| compound | case | theory | remark | interatomic Ga-Cl distance in the activated complex (bond made by the reaction) [Å] | interatomic Cl-H distance in the activated complex (bond cleaved by the reaction) [Å] | lower bound for the TS imaginary mode (magnitude) [cm⁻¹] |
|---|---|---|---|---|---|---|
| GaN(0001):Cl (3 Cl per 4 top Ga) | etch step *GaCl + HCl(g) → *GaCl-Cl + H (on 1 N), where Cl is shared with Ga and Ga (HCl splitting its H-Cl bond), at a site where one Ga atom starts bonded to N at 1.94, N at 1.95, N at 1.97, Cl at 2.17 Å, 1.05 nm² cell | r²SCAN+rVV10 | the polar slab has an unscreened field; the saddle covers only a later part of the step | 2.98 | 1.51 | 921 |